DFT results

Q: What does HSE06 (partly with r2SCAN force constants) + T-matrix and Boltzmann transport give for the Rh_Zn defect in wurtzite zinc oxide (neutral defect with 3 unpaired electrons, concentration 1 × 10²⁰ cm⁻³, directionally averaged) (remark: the same calculation in r2SCAN missed its lab check; leaves out scattering by the defect's spin or reorientation)?
A: The κ_L (300 K, defect mass perturbation only) is 48.9 W/m-K and the lattice thermal conductivity κ_L at room temperature including only the force-constant perturbation of the defect is 42.4 W/m-K.

Q: What does rev-vdW-DF2 give for the reaction Rh(Cp)* → Rh(cyclo[CCHCHCHCH])* + H* on Al/Rh-terminated RhAl(110) precovered with 3.0 Cl per nm² (1.01 nm² cell) (remark: this method missed its lab check on clean surfaces' barriers; it binds differently on the clean surface)?
A: The TS energy shift, covered minus clean surface, gas-referenced is 0.10 eV.